SevenNet-l3i5 (machine-learned potential) predicts that Mg4Y6AlZn (space group P2/m) (1 + 1 superlattice) has a formation energy of -0.2 eV atom⁻¹.
LDA predicts that Ag$_{2}$CaSrAsP (space group No. 156) (1 + 1 superlattice) (remark: doubtful: this method may have relaxed the cell to another structure than the given one) has a formation energy of -0.9 eV atom⁻¹.
MS2 predicts that PdPbSe (space group Pca21) (remark: doubtful: it includes the strain energy of another functional's geometry) has a formation energy of -0.4 eV atom⁻¹.
PET-OMat-S (machine-learned potential) gives Al$_{2}$CuCo$_{2}$ (space group No. 107) a formation energy of -0.4 eV atom⁻¹.
PBEsol+D3(BJ) gives Cd$_{2}$SiGeN$_{4}$ (space group No. 82) (1 + 1 superlattice) (remark: doubtful: it includes the strain energy of another functional's geometry) a formation energy of -0.4 eV atom⁻¹.
LDA predicts that PtMnSe$_{4}$ (space group No. 12) has a formation energy of -0.4 eV atom⁻¹.
PBEsol gives A15 PtTi$_{3}$ a formation energy of -0.7 eV atom⁻¹.
OFR2 gives CrW$_{4}$ (space group No. 166) (remark: doubtful: it includes the strain energy of another functional's geometry) a formation energy of 0.1 eV atom⁻¹.
BEEF-vdW gives AlB2-type tantalum diboride (space group No. 191) a formation energy of -0.6 eV atom⁻¹. Measurements on TaB2 (P6/mmm) find a formation enthalpy of -50.2 kcal/mol.
RPA@r2SCAN predicts that α-ditantalum carbide (space group No. 164) has a formation energy of -0.7 eV atom⁻¹. Measurements on Ta2C (P-3m1) find a formation enthalpy of -210 kJ/mol (298.15 K).
r2SCAN gives SrNa$_{2}$Se$_{2}$ (space group No. 164) a formation energy of -1.7 eV atom⁻¹.
revTPSS predicts that RuPd$_{5}$ (space group No. 65) (remark: doubtful: it includes the strain energy of another functional's geometry) has a formation energy of 0.1 eV atom⁻¹.
r2SCAN gives PdCuHf$_{2}$ (space group No. 11) (4 + 4 superlattice) a formation energy of -0.4 eV atom⁻¹.
PET-OMat-S (machine-learned potential) predicts that ordered Ba$_{0.5}$Sr$_{0.5}$Sb$_{2}$ (space group No. 6) (1 + 1 superlattice) has a formation energy of -0.7 eV atom⁻¹.
PBEsol gives Rb2Al2BiAsH2 (space group Pm, monoclinic) (3 + 3 superlattice) a formation energy of -0.3 eV atom⁻¹.
PBEsol gives Pb$_{2}$Sr (space group No. 164) a formation energy of -0.4 eV atom⁻¹.
HSE06 gives PbSnPt$_{6}$ (space group No. 225) (1 + 1 superlattice) (remark: doubtful: it includes the strain energy of another functional's geometry) a formation energy of -0.4 eV atom⁻¹.
r2SCAN predicts that TiTaSi (space group No. 127) (1 + 1 superlattice) has a formation energy of -0.7 eV atom⁻¹.
PET-OMat-S (machine-learned potential) gives Ni$_{3}$Sb (space group No. 221) a formation energy of -0.1 eV atom⁻¹. As measured, Ni3Sb (δ, Pmmn) has a formation enthalpy of -75.3 kJ/mol.
PBEsol gives PdNiSc$_{2}$ (space group No. 123) (1 + 1 superlattice) a formation energy of -0.7 eV atom⁻¹.
r2SCAN+SOC predicts that Mo4C3 (space group R-3m) (remark: doubtful: it includes the strain energy of another functional's geometry) has a formation energy of 0.0 eV atom⁻¹.
RPA@r2SCAN gives InHSe (space group P-1) a formation energy of -0.4 eV atom⁻¹.
PBEsol gives palladium diselenide (PdSe$_{2}$) (space group No. 205) a formation energy of -0.3 eV atom⁻¹.
HSE06 gives Pt$_{3}$Zn$_{3}$Ta$_{2}$ (space group No. 26) (2 + 2 superlattice) a formation energy of -0.4 eV atom⁻¹.